Computed values

Within HISS, tetragonal MoPt4(100) [I4/m] (film thickness 12.4 Å) is found to have a computed E_gap of 0.00 eV.